Simulation summary

Calculations on orthorhombic InMgMnS4 [#74] with r2SCAN yield a max. atomic moment of 3.82 μ_B, a saturation magnetization of 0.32 T, an absolute spin polarisation at the Fermi level of 100 % and an energy of the lowest non-ferromagnetic order relative to the ferromagnetic state of 24 meV per magnetic atom.